DFT results

1. Cd5HgS4Te2 (P1), Se substituting for S (site 3 of 4), 1 in 16: r2SCAN meta-GGA substitutional energy 0.06 eV